First-principles data

[r2SCAN] ErRuSi [Pnma]: volume = 17.4 Å³ per atom
[r2SCAN] tungsten monoboride (WB) [I41/amd, no. 141]: volume = 14.6 Å³ per atom